Computed values

Formula & Symmetry & Theory & Result \\
\hline
TlCr5Se8 & C2/m & r2SCAN & absolute value of the spin moment μ$_{S}$ at the Cr site (SOC included) 2.93 μB; total spin moment M$_{spin}$ with spin–orbit coupling (SOC) 15.00 μB per formula unit \\
YZrSn & No. 129 & r2SCAN & absolute value of the spin moment μ$_{S}$ at the Zr site (SOC included) 0.19 μB; total spin moment M$_{spin}$ with spin–orbit coupling (SOC) 0.22 μB per formula unit \\
plutonium(III) oxysulfide & No. 164 & r2SCAN & absolute value of the spin moment μ$_{S}$ at the Pu site (SOC included) 4.13 μB \\
Sc$_{2}$TaFe & No. 44 & r2SCAN & absolute value of the spin moment μ$_{S}$ at the Sc site (SOC included) 0.15 μB; absolute value of the spin moment μ$_{S}$ at the Fe site (SOC included) 1.36 μB \\
Tl$_{2}$Pb$_{2}$NpO$_{6}$ & No. 12 & r2SCAN & absolute value of the spin moment μ$_{S}$ at the Np site (SOC included) 0.92 μB; total spin moment M$_{spin}$ with spin–orbit coupling (SOC) 0.95 μB per formula unit \\
SrPa$_{2}$Cl$_{11}$ & No. 140 & r2SCAN+rVV10 & absolute value of the spin moment μ$_{S}$ at the Pa site (SOC included) 0.38 μB \\
La$_{3}$Ce$_{2}$ThP$_{6}$ & No. 12 & r2SCAN+rVV10 & absolute value of the spin moment μ$_{S}$ at the Ce site (SOC included) 0.86 μB; total spin moment M$_{spin}$ with spin–orbit coupling (SOC) 1.76 μB per formula unit \\
Cs4USe4 & I-42m & r2SCAN+rVV10 & absolute value of the spin moment μ$_{S}$ at the U site (SOC included) 1.73 μB; total spin moment M$_{spin}$ with spin–orbit coupling (SOC) 1.92 μB per formula unit \\